{"compound": "CrRhSbO6", "space_group": "P42nm", "method": "r2SCAN+U", "computed electronic band gap [eV]": 0.15}
{"compound": "RaHfO3", "space_group": "Pm-3m", "method": "DFT (r2SCAN)", "mass density [g cm⁻³]": 10.01, "formation energy with respect to competing phases [meV per atom]": -55, "cohesive energy (E_coh) [eV per atom]": 6.84}
{"compound": "NaZnAsO4", "space_group": "P63", "method": "hybrid DFT (HSE06)", "computed direct band gap [eV]": 4.98, "computed E_gap with SO coupling [eV]": 4.98, "mass density [g cm⁻³]": 3.82, "formation energy with respect to competing phases [meV per atom]": -43}
{"compound": "Ti5Hg", "space_group": "Pmmn", "method": "DFT (r2SCAN)", "mass density [g cm⁻³]": 6.88, "cohesive energy (E_coh) [eV per atom]": 3.99, "density of states at the Fermi energy [per eV per atom]": 0.503}
{"compound": "Ca2SnS4", "space_group": "P2/m", "observed": "Ca2SnS4 (orthorhombic): band gap 2.32 eV", "method": "r2SCAN+rVV10", "computed electronic band gap [eV]": 0.00}
{"compound": "LaAg3Sb2", "space_group": "P4/nmm", "method": "r2SCAN+rVV10", "V/N [Å3/atom]": 23.3}
{"compound": "HgZn4Se5", "space_group": "C2", "method": "r2SCAN+rVV10", "computed electronic band gap [eV]": 1.14}
{"compound": "MoNi4P", "space_group": "Pnma", "method": "DFT (r2SCAN)", "V/N [Å3/atom]": 11.3}
{"compound": "BeMn2F6", "space_group": "Pnma", "system": "double counting: following, bands: r2scan, kelvin: 600", "method": "r2SCAN+DMFT at 600 K, paramagnetic", "largest long-lived local moment along one axis in paramagnetic DMFT [μB]": 4.93, "largest equal-time local moment along one axis in DMFT [μB]": 4.94}
{"compound": "CaCO3 (001)", "space_group": "C2221", "observed": "CaCO3 (R-3c): surface energy 0.23 J/m² (experimental)", "method": "DFT (r2SCAN)", "surface energy γ [J/m²]": 0.22}
{"compound": "Ag4CoS3", "space_group": "P-1", "method": "r2SCAN+rVV10", "maximum local magnetic moment [μB]": 2.21, "saturation magnetization [T]": 0.00, "energy of the lowest non-ferromagnetic order relative to the ferromagnetic state [meV per magnetic atom]": -55}
{"compound": "MnSnO3", "space_group": "R3c", "method": "a study of an altermagnet's splitting in HSE06 (with r2SCAN+U's k-mesh correction)", "remark": "from a coarse k-mesh", "HSE06 mean altermagnetic band splitting [eV]": 0.033}